Simulation summary

formula	case	functional	remark	result
reaction Ni(iPr-dad)2(g) + SiCl4(g) + 2 H2(g) → NiSi(s) + 2 CH3C(CH2)NH2(g) + 2 CH2CNH(g) + 3 C2H4(g) + 4 HCl(g)	iPr-dad: 1,4-diisopropyl-1,4-diazabutadiene	rev-vdW-DF2	this method missed its lab check, putting depositions too far uphill	ΔE_rxn (electronic) 8.35 eV; reaction free energy at 200 °C with each gas at 1 bar 1.81 eV; reaction free energy at 300 °C with each gas at 1 bar 0.56 eV; reaction free energy at 400 °C with each gas at 1 bar -0.68 eV
diamond cubic Si	nitrogen on a lattice site, charge 0, spin 1/2, about C3v symmetry, nucleus: Si with 4 Si at 2.32 to 2.35 Å, 2.32 Å from the atom with the most spin, mean of 3 alike	PBEsol on HSE06 geometries	the isotropic part lacks core polarization	Si-29 contact hyperfine constant 6.14 MHz; anisotropic ²⁹Si hyperfine constant b (A∥ = a + 2b) -1.44 MHz
zinc-blende Ge₀.₅Si₀.₅	gold interstitial defect	r²SCAN	-	shortest Au–Si bond length, q = +1 2.43 Å
gas-phase dissociative electron attachment e⁻ + RhCp(CO)(CNMe) → Rh(CO)(CNMe) + Cp⁻	CNMe: methyl isocyanide	B2GP-PLYP-D3(BJ)//ωB97X-D3(BJ)	not checked against measurements	thermochemical threshold Eth(0 K) 1.99 eV
gaseous BMeCl2⁺	doublet, cation of: dichloro(methyl)borane	ωB97X-D3(BJ)	-	distance between the boron and carbon atoms 1.809 Å; smallest boron–chlorine internuclear separation (central atom to ligand) 1.667 Å; longest centre–ligand distance r_max(B–Cl) 1.680 Å; minimum bond angle θ(C–B–Cl) 105 °; θ_max(C–B–Cl) 117 °; bond angle ∠(Cl–B–Cl) 138 °
gaseous cyclohexene⁺	doublet, cation of: cyclohexene	ωB97X-D3(BJ)	-	shortest C–C bond length 1.415 Å; bond length r_max(C–C) 1.530 Å; minimum C-H bond length 1.098 Å; maximum C–H bond length 1.120 Å
clean α-Al₂O₃(0001)	N atom (in C6H16NSi; bonded to 2 C and Si, and to Al of the surface) of reacted SiH3(NiPr2) (split into C6H16NSi (on Al and O) and H (on Al)), adsorbed at an areal density of 0.73/nm²	HSE06 ΔSCF on r2SCAN+rVV10 geometries	not checked against measurements; other products may be lower	shift in N 1s binding energy from that of N bonded to 2 C and Si in SiH₃(NiPr₂) vapor 1.00 eV
surface reaction MoO(OH)Br₂_ads → MoOBr₂_ads + OH_ads over Mo(321)	-	rev-vdW-DF2	further bonds break past the saddle	length of the breaking Mo-O bond in the transition state 2.45 Å; abs(ν_imag) at the TS, rigid slab 182 cm⁻¹; transition-state net Bader charge of the adsorbate -1.92 e; zero-point vibrational energy correction to the forward reaction barrier -0.04 eV
free-standing (001) slab of monoclinic (P21/c) ZrO₂ with 4 cation layers	in-plane lattice: relaxed, reference area: as cut, surfaces: bare	r2SCAN+rVV10	not checked against measurements; the film left that phase as it relaxed, and what it became depends on the search	mean cation–anion bond length in cation layer 1 (numbered from the surface, average of the two faces) 2.073 Å; mean cation–anion bond length in cation layer 2 (numbered from the surface, average of the two faces) 2.117 Å
Ru(C2H5)Cp(CO)2 adsorbed on Ru(0001) precovered with 7.5 H per nm²	1.59 nm² cell	rev-vdW-DF2	-	shortest adsorbate-surface Ru-Ru bond length 2.80 Å; shortest C-Ru distance (adsorbate C, surface Ru) 2.10 Å; shortest O-Ru distance (adsorbate O, surface Ru) 2.14 Å; longest intra-adsorbate Ru-C bond length 2.37 Å; max. C-C bond length (adsorbate) 1.51 Å; C–O bond length in the adsorbate 1.26 Å
H_i in a-In-Ga-Zn-O (In:Ga:Zn = 1:1:2)	structure 5, 162 atoms per cell, EF = EC, μ = ½E(H₂)	HSE06	a learned potential made the glass; not checked against measurements	formation energy at the most stable site in charge state +1 -1.01 eV; formation energy E_f at the most favorable site for charge -1, with the -1 state restricted to the hydride 0.80 eV
Mo + Hf system (two neutral atoms in free space)	classical trajectories on the repulsive branch of the lowest potential curve found, at the stated c.m. energy	scalar-relativistic PBE0	not checked against measurements	momentum-transfer cross section at 100 eV 4.64 Å²; momentum-transfer cross section at 300 eV 3.14 Å²; momentum-transfer cross section at 1000 eV 1.86 Å²; momentum-transfer cross section at 3000 eV 1.05 Å²